{"compound": "ScBi2FeO6", "space_group": "R3, #146", "system": "+3% biaxial strain in the (0001) plane, other dimensions held", "method": "PBEsol", "calculated band gap Eg [eV]": 0.93}